DFT results

crystal & space group & case & method & result \\
\hline
Th2FeAl4Ge2 & I4/mmm & (001) surface & r²SCAN & surface energy 0.98 J/m2 \\
Ti$_2$Ta$_4$Al$_7$ & R$\bar{3}$m, no. 166 & - & r²SCAN & root-mean-square Fermi velocity 2.95 10⁵ m/s; plasma frequency along a 3.06 eV; plasma frequency along b 3.06 eV; plasma frequency along c 2.70 eV \\